| Compound | Symmetry | Theory | Density of states within about 0.2 eV of the Fermi level [states/eV per atom] |
|---|---|---|---|
| BaSr2ZnSb2O | I4mm | DFT (PBEsol) | 0.374 |